Formula, Method, Remark, Reaction enthalpy for bond cleavage at 298 K [kJ/mol]
gas-phase reaction PtF → Pt + F, r²SCAN-D4//PBE0-D3(BJ), not checked against measurements; spin-orbit coupling is treated only roughly; a ground state's spin is unsure; the program warned about an electronic state, 308.9